Within DFT (PBEsol), ScNiAl4 [P2_1/m] is found to have a N(E) within ~0.4 eV of E_F of 0.331 states/eV per atom.